formula, system, functional, remark, result
α-cristobalite SiO₂(101) with a single-silanol density of 4.9 nm⁻², "band of the O-H stretch of weakly hydrogen-bonded OH bonded to Si and Y (one mode per cell) at the reacting site after the step Y-O-H* + HfCl4 → Y-O-HfCl3* + HCl (earlier: YCp3 binds at O-H and loses Cp as CpH, then H2O replaces the grafted group's Cp with OH, releasing CpH (twice)), slab model with a cell area of 1.6 nm²", r2SCAN+rVV10, "not checked against measurements; one OH had gained or lost an atom beforehand, which the equation doesn't show; the product may have lower forms", "infrared intensity (per cell, field normal to the surface) 180 km/mol"
*AlHCl₂ → *AlHCl + *Cl on Ni₂Al₃(101̄1) (Al-terminated), -, harmonic transition-state theory on optB88-vdW//rev-vdW-DF2, the same calculation in rev-vdW-DF2 missed its lab check on barriers, "log10 of the forward rate constant in s⁻¹ (200 °C) 7.4; log10 of the forward rate constant in s⁻¹ (300 °C) 8.3; log10 of the forward rate constant in s⁻¹ (400 °C) 9.0; log10 of the backward rate constant in s⁻¹ (300 °C, per site at unit coverages) 7.7; log10 of the reaction probability per collision from the gas (300 °C) 0.0"
amorphous SnO₂ network, "one Ne atom, at one cell's bottleneck, in a ring of 5 Sn and 5 O atoms, centred 1.67 Å from the nearest atom of the undisturbed glass, closest contact Ne to O 2.22 Å", rev-vdW-DF2 on r2SCAN+rVV10 geometries, not checked against measurements; a learned potential made the glass, "barrier to permeation (highest point of the easiest path through the glass, relative to the free gas) 2.04 eV; barrier to diffusion (highest point of the easiest path through the glass, relative to the lowest site) 1.71 eV"
4H-carborundum, "Si on the C site complexed with Mg at the Si position, quasi-cubic (k) C and Si sites, total magnetic moment 1 μ_B for q = +1 and 0 μ_B for q = 0, metastable configuration for q = +1", HSE06, one charge is never the lowest (negative U); such energies were too low in their lab check, vertical emission energy if radiative (electron capture at charge +1) 2.17 eV; vertical photoionization energy (electron release from charge 0) 2.94 eV; vertical emission energy if radiative (hole capture at charge 0) 0.20 eV; vertical photoionization energy (hole release from charge +1) 0.97 eV